Q: What does transition-state theory on HSE06-D3(BJ)//r²SCAN+rVV10 give for the reaction Zr(NMe2)4 → ZrC8H24N4* (in which the surface's N-Si bond parts; Zr(NMe2)4 = tetrakis(dimethylamido)zirconium) on amorphous Si3N4 with 4.3 NH2 and 4.3 NH per nm² (1.16 nm² cell, gas at 10 Pa) (remark: r2SCAN+rVV10 missed its lab check on sticking probabilities; its edge-sharing tetrahedra may be unusually reactive; one patch of a glass that a learned potential made; the slab has a lower form; with estimated vibrations)?
A: The decadic logarithm of the rate coefficient in s⁻¹ for reaction out of the adsorbed state at 250 °C is -2.0.

Q: What does transition-state theory on HSE06-D3(BJ)//r²SCAN+rVV10 give for the reaction [C6H6N]* + Ru(tmm)(CO)3 → [C6H6N]Ru(tmm)(CO)2* + CO (Ru(tmm)(CO)3 = tricarbonyl(trimethylenemethane)ruthenium) at a full inhibitor layer of aniline (bound by aniline → C6H6N* + H*; 1.4 per nm²), less one molecule per cell, on dehydrated amorphous SiO₂ with 1.4 free OH groups per nm² and strained, exposed Si atoms (1.45 nm² cell, gas at 10 Pa) (remark: not checked against measurements; an unconfirmed saddle; one patch of a glass that a learned potential made; the slab has a lower form; with estimated vibrations)?
A: The decadic logarithm of the rate coefficient in s⁻¹ for reaction out of the adsorbed state at 250 °C is -7.5.

Q: What does transition-state theory on optB88-vdW//r²SCAN+rVV10 give for the reaction O-H* + Ru(tmm)(CO)3 → O-Ru(CO)3(tmm·H)* (Ru(tmm)(CO)3 = tricarbonyl(trimethylenemethane)ruthenium) at a full inhibitor layer of acetylacetone (enol) (bound by Hacac + OH* → C5H7O2* + H2O; 3.3 per nm²) on amorphous HfO2 with 6.7 OH per nm² (1.19 nm² cell, gas at 10 Pa) (remark: not checked against measurements; a higher saddle may lie on the way; a surface atom is drawn up, over an unknown barrier; an unconfirmed saddle; one patch of a glass that a learned potential made; with estimated vibrations)?
A: The decadic logarithm of the rate coefficient in s⁻¹ for reaction out of the adsorbed state at 250 °C is -14.4.

Task: estimate the transition-state theory on HSE06-D3(BJ)//r²SCAN+rVV10 result for the reaction O-H* + Mo(PhEt)2 → O-Mo(PhEt)(PhEt·H)* (Mo(PhEt)2 = bis(ethylbenzene)molybdenum) at a full inhibitor layer of ethanol (bound by EtOH + OH* → C2H5O* + H2O; 5.4 per nm²) on amorphous Al2O3 with 7.2 OH per nm² (1.11 nm² cell, gas at 10 Pa) (remark: not checked against measurements; a spectator ligand has slipped on or left its metal; crowded by its periodic images; from a constrained structure, not a true saddle; one patch of a glass that a learned potential made; the slab has a lower form; with estimated vibrations).
Answer: decadic logarithm of the rate coefficient in s⁻¹ for reaction out of the adsorbed state at 250 °C -21.9

Q: What does transition-state theory on rev-vdW-DF2//r²SCAN+rVV10 give for the reaction Ta(NMe2)5 → C10H29N5Ta* + H* (by C-H scission; Ta(NMe2)5 = pentakis(dimethylamido)tantalum) at a full inhibitor layer of acetylacetone (enol) (bound by Hacac → C5H7O2* + ½ H2; 2.5 per nm²), less one molecule per cell, on bare Ru(0001) surface (1.57 nm² cell, gas at 10 Pa) (remark: not checked against measurements; with estimated vibrations)?
A: The decadic logarithm of the rate coefficient in s⁻¹ for reaction out of the adsorbed state at 250 °C is 3.7.

Task: estimate the transition-state theory on optB88-vdW//r²SCAN+rVV10 result for the reaction MoOCl4 → MoOCl3* + Cl* at a full inhibitor layer of trimethoxy(propyl)silane (bound by Si(nPr)(OMe)3 → SiC5H13O2* + CH2O* + ½ H2; 2.0 per nm²), less one molecule per cell, on bare W(110) surface (1.48 nm² cell, gas at 10 Pa) (remark: not checked against measurements; an unconfirmed saddle; other bonds change too; the reference layer relaxed to a lower form; with estimated vibrations).
Answer: decadic logarithm of the rate coefficient in s⁻¹ for reaction out of the adsorbed state at 400 °C 11.8